AuC6 (P6/mmm) | DFT (PBEsol) (remark: without LO-TO splitting) | top optical phonon: 1586 cm⁻¹
titanium tin sulfide TiSnS4 (Imma) | DFT (PBE) (remark: without LO-TO splitting) | top optical phonon: 344 cm⁻¹